Simulation summary

HfZrO4 (Cmmm), C on O's site, on the 4g site with 1 Hf + 2 Zr neighbours at a mean 2.10 Å
functional: DFT-r2SCAN
r_min(C–O), charge state q = +3: 1.39 Å
off-centre displacement of the C atom at charge +3: 1.46 Å

SiO2 on Si0.75Ge0.25(110) strained to Si, Si atom (bonded to 4 O at 1.58 to 1.74 Å; 2.3 Å from the defect's centre; 2.4 Å into the amorphous SiO2 from the interface) at interstitial H (charge +1; 1.3 Å into the amorphous SiO2 from the interface) in a stack
functional: r2SCAN ΔSCF on HSE06 geometries
remark: atoms' shifts narrowly missed their lab check; one small model of the interface; the frozen core made Si's shifts 12% too large in test molecules; includes this model's interface dipole
shift in the silicon 2p core-electron binding energy from its mean inside the pristine Si0.75Ge0.25: 4.88 eV

a-Al2O3 slab with 7.2 surface OH per nm², reaction O-H* + SiH3Me → O-SiH2Me* + H2 (SiH3Me = methylsilane), 1.11 nm² surface unit cell, gas-phase pressure of 10 Pa
functional: transition-state theory on optB88-vdW//r2SCAN+rVV10
remark: r2SCAN+rVV10 missed its lab check on sticking probabilities; a higher saddle may lie on the way; includes a surface proton's move; one patch of a glass that a learned potential made; other bonds change too; the slab has a lower form
Ea(from adsorbed state, 250 °C) in the Arrhenius rate law: 0.74 eV
log10[k(250 °C)/s⁻¹] for the adsorbed precursor state reacting: 3.3

the reaction Ni(CH3CH(CH3)NC(CH2)NCH(CH3)CH3)* → Ni* + CH3CH(CH3)NC(CH2)NCH(CH3)CH3* on Si-terminated NiSi2(111)
functional: rev-vdW-DF2
remark: this method puts whole depositions too far uphill
reaction energy with each species adsorbed separately: -0.23 eV

gas-phase ion-pair formation e⁻ + c-C5H10 → C5H9⁺ (SMILES [CH]1CCCC1) + H⁻ + e⁻, parent molecule: cyclopentane
functional: B2GP-PLYP-D3(BJ)//ωB97X-D3(BJ)
remark: not checked against measurements
0 K thermochemical threshold energy: 10.57 eV

isolated neutral S–Ru diatomic system, lowest state found, E_int/Vnn, with Vnn the nuclear repulsion energy
functional: scalar-relativistic r2SCAN
remark: not checked against measurements
screening function φ(1.2 Å): 0.00434
screening function φ(1.3 Å): 0.00272
screening function φ(1.4 Å): 0.00157
screening function φ(1.5 Å): 0.000771
screening function φ(1.6 Å): 0.000205
screening function φ(1.8 Å): -0.000539

H-covered 4H-SiC(0001) with bilayer steps, apart from the reacting sites, reaction B(CH3)3(g) → B(CH3)2* + CH3* (dissociative adsorption) at two neighbouring atoms of a step's edge (bare C and bare C), lateral cell area of 2.62 nm²
functional: r2SCAN+rVV10
remark: not checked against measurements
ΔE_ads before reaction (negative if bound): -0.34 eV
reaction energy with the separated reactants as the zero of energy, to the product: -2.36 eV

Ga-doped wurtzite Al0.75Sc0.25N with Ga on 8.33% of cation sites, (0001) growth plane, -2% biaxial strain, disorder represented by a single quasi-random Al32Sc12Ga4N48 supercell
functional: DFT (LDA)
remark: the same calculation in r2SCAN+rVV10 missed its lab check
thickness-extensional coupling factor squared, k_t²: 8.7 %

reaction of H2O with Si(OH)(NHSiH3)3 in water to give SiH3(NH2) and Si(OH)2(NHSiH3)2, 1 molar in pure water, molecules treated as undissociated, explicit solvent omitted
functional: LC-ωPBE-D3(BJ)/SMD//B3LYP-D4
remark: checked against only a few measurements
ΔG_rxn at 25 °C: -28.9 kJ mol⁻¹

isolated neutral Cr–In diatomic system, lowest-energy state found, zero impact parameter, as a function of c.m. collision energy
functional: scalar-relativistic ωB97M-V
remark: not checked against measurements
minimum internuclear distance at a collision energy of 1000 eV: 0.608 Å
minimum internuclear distance at a collision energy of 3000 eV: 0.4271 Å

Sc-doped m-ZrO2 (P21/c), 6.25 cat% Sc, with 1.56% compensating O vacancies, +1% biaxial strain relative to the polar phase's (111) plane, lowest-energy orientation for this phase, one Zr30Sc2O63 SQS cell
functional: HSE06 on r2SCAN+rVV10 geometries
remark: not checked against measurements
highest occupied electronic level measured from that of the polar Pca2_1 film, with energies lined up at the anions: -0.24 eV
lowest unoccupied level relative to that of the polar Pca21 film, aligned at the anions: -0.16 eV

ion-pair production in the gas phase (e + SiF2(SH) → SiF(SH)⁺ + F⁻ + e)
functional: PBE0-D3(BJ)//ωB97X-D3(BJ)
remark: not checked against measurements
0 K thermochemical threshold energy: 10.66 eV

phosphosilicate glass with one P to eight Si (modelled as Si32P4O74), reaction P-O + NH3 → P-NH2 + H-O of one molecule with one P-O bond, at one 1.55 Å bond picked as typical, with the attacked P bonded to 4 O, and the leaving O to 1 P and 1 Si at an angle of 147° to the bond
functional: rev-vdW-DF2 on r2SCAN+rVV10 geometries
remark: the same calculation in r2SCAN+rVV10 missed its lab check on reaction energies; the glass is a bond-switching model
E(product) − E(empty glass) − E(free molecule): 0.67 eV

ZnEt2 adsorbed on Ge(100)-(2×1), with one OH and one H on each dimer, and every OH on the same side of the row, molecularly adsorbed at 0.78 per nm²
functional: RPBE-D3//r2SCAN+rVV10
remark: not checked against measurements; at best metastable, as a reacted form is lower in r2SCAN+rVV10
adsorption energy, negative when adsorption is favourable: -0.69 eV

In-Ga-Zn oxide (amorphous, 3:1:2 metal atomic ratio), O atom (bonded to 3 In; to 3 In and 1 Zn without the defect; 2.29 Å from the defect) at an O vacancy holding two H (charge +2; as one H on metal and a hydroxyl; the missing O was bonded to 2 In and 1 Ga; nearest metals Ga at 1.8 Å, In at 2.2 Å, In at 2.4 Å, Ga at 3.4 Å and Zn at 3.5 Å)
functional: HSE06 on r2SCAN geometries
remark: such values missed their lab check; a learned potential made the glass
NQCC C_Q for ¹⁷O: 5.65 MHz

B-doped wurtzite Al0.67Sc0.33N with B on 16.7% of cation sites, (0001) growth plane, -3% biaxial strain, disorder represented by a single quasi-random Al24Sc16B8N48 supercell
functional: DFT-PBEsol
remark: not checked against measurements
ε⊥(0) relative to c at fixed strain: 11.78
κ33 (static, fixed strain): 16.63

electron-induced dipolar dissociation of gaseous C3F3 into CF2⁺ and C2F⁻, parent molecule: trifluoropropargyl radical
functional: r2SCAN-D4//ωB97X-D3(BJ)
remark: not checked against measurements
0 K thermochemical threshold energy: 12.47 eV

rutile-phase TiO2 containing 1 Sr in place of Ti and 1 vacant O site per 16 formula units, lowest-energy configuration found, relaxed to zero stress, space group Cm, parent rutile axes with a ≤ b
functional: r2SCAN+rVV10
remark: not checked against measurements; the rutile cell is partly reconstructed; the rutile cell can't hold a distortion that may lower it
lattice constant a: 4.632 Å
b: 4.632 Å
cell parameter along the c axis: 2.967 Å
unit-cell volume per formula unit (V/Z): 31.82 Å3
maximum lattice angle deviation from 90°: 1.2 °

AlH(CH3)2F* + RhF5* → Rh(CH3)F5* + AlH(CH3)F* on RhAl(110) (Al/Rh termination)
functional: harmonic transition-state theory on RPBE//rev-vdW-DF2
remark: a pose with a barely broken bond is lower; only an estimate, as no saddle converged
log10 of the forward reaction rate per site in s⁻¹ at unit coverages and 200 °C: -5.0
log10 of the forward reaction rate per site in s⁻¹ at unit coverages and 300 °C: -2.1
log10 of the forward reaction rate per site in s⁻¹ at unit coverages and 400 °C: -0.1

[TeF2(OH)2] in aqueous solution, SS-4 geometry, singlet spin state
functional: ωB97M-V/SMD//B3LYP-D4 with no outer waters
min. Te-F Wiberg bond order (WBO): 0.45
max. WBI(Te–F): 0.47
tellurium–hydroxo Wiberg bond order (WBO): 0.78

gas-phase reaction BBr3 + H2O → BBr2(OH) + HBr
functional: transition-state theory on ωB97M-V//PBE0-D3(BJ)
remark: not checked against measurements; the barrier from the reactants' complex may be much higher
log10 of the pseudo-first-order rate constant in s⁻¹ at 100 Pa of co-reactant and 200 °C: -0.3
log10 of the pseudo-first-order rate constant in s⁻¹ at 100 Pa of co-reactant and 300 °C: 0.2
log10 of the pseudo-first-order rate constant in s⁻¹ at 100 Pa of co-reactant and 400 °C: 0.7

amorphous In-Ga-Zn oxide (In:Ga:Zn = 1:3:2), Ga atom (neighbours O at 1.79, 1.82, 1.85 and 1.89 Å; nearest metal Ga at 3.08 Å; 3.15 Å from the defect) at interstitial H (charge 0; as H on metal; nearest metals Zn at 1.8 Å, Ga at 2.4 Å, Ga at 2.6 Å, Ga at 3.1 Å and Ga at 3.3 Å)
functional: LAK on r2SCAN geometries
remark: a learned potential made the glass; this form is never the stable one in HSE06
integrated s spin density within the atom's PAW sphere: -0.002 electrons
p-projected spin density integrated over the atomic PAW sphere: -0.002 electrons
d contribution to the atomic spin moment inside the PAW sphere: 0.002 electrons

BaCu (P63/mmc), r2SCAN structure
functional: HSE06 + Boltzmann transport with a constant mean free path
remark: the same calculation in r2SCAN missed its lab check; without dispersion, so weakly bound layers or chains may lie too far apart
apparent Hall density at T = 295 K based on the magnitude of the average RH: 1.73 ×10²² cm⁻³
Hall mobility μH at 295 K per nanometer of mean free path: 1.07 cm²/Vs

intermediate in the aqueous cleavage of the Si-Sn bond of SiH3-SnH3 (a cluster model of SiGeSn) by water, 3 further explicit waters, in pure water, direct path with no adduct; at this point: with the bond broken and a new group on the center
functional: ωB97M-V/SMD//B3LYP-D4
q_IAO(central Si): 1.04 e
IAO partial charge of the leaving tin atom: -0.06 e
Wiberg bond index of the newly formed Si–O bond: 0.72

reaction NO* → N* + O* on Sc/Si-terminated ScSi(010) (axes c < a < b)
functional: RPBE//rev-vdW-DF2
Ea from the adsorbed reactant: 0.01 eV

Cu (fcc) Σ=3 asymmetric tilt boundary, GB planes (55-1)/(117), rotation axis [1-10]
functional: DFT-r2SCAN
distance from the center of the largest interstitial hole to the nearest nucleus: 1.90 Å

elementary step cyclo[C(CHCH3)CHCHCHCH]* + O* -> cyclo[C(CHCH2)CHCHCHCH]* + OH* on the Co(0001) surface
functional: RPBE//rev-vdW-DF2
remark: not checked against measurements
reaction energy with each species adsorbed separately: 0.21 eV

interstitial C at the coincidence interface of B20 CoSi(001) with Ti(0001), 1 solute per 1.15 nm², 6:15 surface unit cell match, twist angle 0°, Ti strain 3.4% and -0.5%
functional: DFT-r2SCAN
remark: this method missed its lab check; an idealized interface, with no sites tried inside the Ti; the partner has distorted; the host has moments that may be an artifact; the interface was relaxed in a higher electronic state; a lower, rearranged form isn't counted; the conductor would break within itself first
solute-induced change in the work of separation per solute atom in the Rice-Wang model, solute on the Ti side after fracture (negative = embrittling): 0.02 eV
change in work of separation per unit area (solute on the Ti fracture surface): 0.00 J/m^2

polar orthorhombic ZrO2 containing Sn on 3.12% of cation sites and uncompensated V_O on 1.56% of O sites, no applied stress, random alloy modelled by one Zr31SnO63 SQS, single-domain, axis convention: 1 the longest axis, 3 parallel to P on the fluorite-referenced branch
functional: DFT (LDA)
remark: not checked against measurements
piezoelectric stress coefficient e33: -1.67 C m⁻²
piezoelectric stress coefficient e31: -1.24 C m⁻²
piezoelectric stress coefficient e32: -1.86 C m⁻²
piezoelectric stress coefficient e15: -0.20 C m⁻²
piezoelectric stress coefficient e24: 0.77 C m⁻²

monoclinic ZrO2, substitutional iron on the zirconium site, charge -1, spin 5/2, about C1 symmetry, nucleus: O with 1 Fe at 1.97 Å and 2 Zr at 2.07 to 2.14 Å, 1.97 Å from the atom with the most spin
functional: DD-PBE0 on HSE06 geometries
¹⁷O isotropic hyperfine coupling constant: -13.2 MHz
anisotropic ¹⁷O hyperfine coupling constant b (A∥ = a + 2b): -2.41 MHz
¹⁷O nuclear quadrupole coupling e²Qq/h: -2.19 MHz
integrated spin magnetization in the atom's Voronoi volume: 0.148 electrons

O diffusion along the Σ3(112)[1-10] symmetric tilt GB in fcc Al
functional: DFT-r2SCAN
remark: this method missed its lab check
substitutional oxygen energy relative to the most stable oxygen state there: 0.50 eV
energy of the O interstitial relative to the lowest-energy O configuration there: 0.00 eV

gaseous FeO⁻, quartet, anion of: iron monoxide
functional: ωB97M-V//ωB97X-D3(BJ)
remark: spin-contaminated
sextet–quartet electronic energy gap, E(sextet) − E(quartet): 0.24 eV